When Ba/Ta co-substituted Pca2₁ Hf0.5Zr0.5O2 (Ba on 3.12% of cation sites, Ta on 6.25% of cation sites) (cell and ions relaxed to zero stress, single Zr15Hf14Ta2BaO64 SQS cell) is calculated with r2SCAN+rVV10, the Ta effective coordination number is 6.7, the mean bond length around Ta is 2.050 Å, the Hf effective coordination number is 6.7, the mean bond length around Hf is 2.133 Å, the Zr effective coordination number is 6.7 and the mean bond length around Zr is 2.145 Å.
We ran r2SCAN+rVV10 on tetragonal (P42/nmc) Hf0.5Zr0.5O2 with Al on 6.25% of the cation sites and Ta on 6.25% of the cation sites (clamped to the polar phase's (001) plane at 0% biaxial strain, in its own lowest orientation, one quasi-random Hf14Zr14Al2Ta2O64 cell) (remark: the tetragonal cell is distorted, and is tetragonal only on average) and found that its Ta effective coordination number is 5.9, its mean bond length around Ta is 2.002 Å, its O effective coordination number is 3.0 and its mean bond length around O is 2.090 Å.